First-principles data

* Li2AgIn (F-43m, cubic), neutral silver vacancy defect (Vac_{Ag}), 32-atom host supercell: rev-vdW-DF2 density of states within about 0.4 eV of the Fermi energy 0.336 states/eV per atom
* HfTi2N3 (P-3m1, trigonal), substitutional tin on the titanium site (Sn_{Ti}), substituted fraction x = 1/8: MS2 density of states within about 0.4 eV of the Fermi energy 0.390 states/eV per atom